Computed values

| compound | space group | case | method | E_vac − EF [eV] |
|---|---|---|---|---|
| Zr2TiNi(110) surface | P4mm, No. 99 | d_slab = 6.5 Å | DFT (PBEsol) | 3.81 |